First-principles data

Within HSE06 + spin-orbit coupling, the Ge1−xSnx (x = 0.125)/Si1−xSnx (x = 0.125) heterojunction on Si0.375Ge0.625(110) is found to have a valence band offset (Ge0.875Sn0.125 relative to Si0.875Sn0.125) of 0.812 eV and a calculated bandgap of Si0.875Sn0.125 of 0.836 eV.
Within r2SCAN+rVV10, the Nb2Se (001)/MgMoO4 (110) interface is found to have a d_min (film–substrate) of 2.27 Å and an interface dipole potential step ΔV of 0.193 eV.
Fm-3m Cu(100) on Fm-3m ScAs(100), fit 2 was studied in r2SCAN+rVV10, where its W_sep equals 1.97 J m-2, its d_min (film–substrate) equals 2.33 Å and its contact potential difference V_CPD equals 0.248 eV.
Within r²SCAN, BeZn2P2 (P1) is found to have a V/N of 16.5 Å³/atom.
Within r2SCAN+rVV10, the TiSi2 (010) [Fddd]/PrOBr (001) interface (remark: this method failed a lab check: work of separation) is found to have a W_sep of 0.304 J m-2.
Within r2SCAN+rVV10, Ni (001) on top of Ti-terminated Ti2SC (0001) is found to have a W_sep of 4.92 J m-2, a work of adhesion (capped at twice the metal surface energy) of 4.92 J m-2, a θc of 46.5 deg and an interfacial distance of 2.09 Å.
the Ru7B3 (0001)/CdF2 (111) interface was studied in r2SCAN+rVV10, where its d_min (film–substrate) equals 2.11 Å and its interface dipole potential step ΔV equals -0.0341 eV.
Within r2SCAN+rVV10, the Fe (100)/NdB3O6 (10-1) interface is found to have a d_min (film–substrate) of 2.18 Å and an interface dipole potential step ΔV of 0.664 eV.
the CaMoO4 (001)/t-ZrO2 (001) interface was studied in r2SCAN+rVV10, where its W_sep equals 2.08 J m-2, its d_min (film–substrate) equals 2.36 Å and its interface dipole potential step ΔV equals -0.711 eV.
the Cu (111)/HfSiO4 (100) interface was studied in r2SCAN+rVV10 (remark: this method failed a lab check: work of separation), where its W_sep equals 0.893 J m-2.
the In (001)/Li3Sb (100) interface, lattice match 2 was studied in r2SCAN+rVV10 (remark: this method failed a lab check: work of separation), where its W_sep equals 0.828 J m-2.
the Ti3O (0001)/GaSb (111)B interface, lattice match 2 was studied in r2SCAN+rVV10 with HSE06 band edges (remark: this method failed a lab check: a barrier's change between two metals on one substrate), where its n-type Schottky barrier equals 0.699 eV and its p-type Schottky barrier equals -0.0845 eV.
the monoclinic MoO2 (10-1)/trigonal SiO2 (10-10) interface was studied in r2SCAN+rVV10, where its d_min (film–substrate) equals 1.65 Å.
Within r²SCAN, ThNi2RuBe2 (Cmmm) is found to have a formation enthalpy of -0.47 eV atom⁻¹.
Within HSE06 + spin-orbit coupling, the InxGa1−xSb (x = 0.4375)/AlAs1−xSbx (x = 0.75) heterojunction on In0.125Al0.875Sb(001) is found to have a conduction band offset (AlAs0.25Sb0.75 relative to In0.4375Ga0.5625Sb) of 0.421 eV, a valence band offset (In0.4375Ga0.5625Sb relative to AlAs0.25Sb0.75) of 0.519 eV, a calculated bandgap of In0.4375Ga0.5625Sb of 0.279 eV and a calculated bandgap of AlAs0.25Sb0.75 of 1.22 eV.
Within r2SCAN+rVV10 with HSE06 band edges, Na3As (0001) grown on TiCoSb (100) is found to have a valence band offset (Na3As relative to TiCoSb) of 0.0570 eV and a conduction band offset (Na3As relative to TiCoSb) of -0.627 eV.